| Compound | System | Functional | Remark | Nitrogen–nitrogen bond length [Å] | Harmonic wavenumber of the highest localised defect vibration (host immobilised) [cm^-1] | Bader charge averaged over those N atoms [e] |
|---|---|---|---|---|---|---|
| single N2 molecule in an interstitial position in amorphous InGaZnO4 cooled from the melt at 3 K/ps | charge 0, incorporated as molecular N2, both N ends free of metal bonds | r²SCAN | a learned potential made the glass | 1.097 | 2352 | -0.06 |